Simulation summary

r2SCAN+rVV10 run on Cs2CeAsS3Cl2 (Pnma, orthorhombic) finished: volume = 30.2 Å³ per atom